Computed values

| formula | space group | functional | energy of mixing from La4Se3S5 and La4Te3S5 in the P1 structure [meV/atom] |
|---|---|---|---|
| ordered LaTe0.5Se0.25S1.25 | P1, No. 1 | DFT-PBEsol | 17.25 |